First-principles data

CH₃ on ethylbenzene-modified Mo(110) (1.7 ethylbenzene molecules nm⁻²), 1.75 nm² cell, PhEt: ethylbenzene; RPBE//rev-vdW-DF2 (remark: the same calculation in rev-vdW-DF2 missed its lab check on clean surfaces; the search may have missed a lower arrangement of the layer; the clean surface's cell may differ in width); change in adsorption energy relative to the clean surface (positive = weaker binding) 0.22 eV
atomic H coadsorbed with acetylacetonate on Ru(0001) (acac preadsorbed at 2.5 per nm²), 1.59 nm² cell, acac: acetylacetonate; optB88-vdW//rev-vdW-DF2 (remark: the same calculation in rev-vdW-DF2 missed its lab check on clean surfaces; the clean surface's cell may differ in width); change in adsorption energy relative to the clean surface (positive = weaker binding) -0.03 eV
HCHO/Ir(111) (methylcyclopentadienyl precoverage 1.9 nm⁻²), cell cross-section 1.61 nm^2; RPBE//rev-vdW-DF2 (remark: the same calculation in rev-vdW-DF2 missed its lab check on clean surfaces; an adsorbed state may be short-lived; the clean surface's cell may differ in width); change in adsorption energy relative to the clean surface (positive = weaker binding) 0.14 eV
CO₂ on Al/Ni-terminated NiAl(110) with 8.5 preadsorbed CO per nm², cell cross-section 0.94 nm^2; rev-vdW-DF2 (remark: this method missed its lab check on clean surfaces; it binds differently on the clean surface); change in adsorption energy relative to the clean surface (positive = weaker binding) 0.51 eV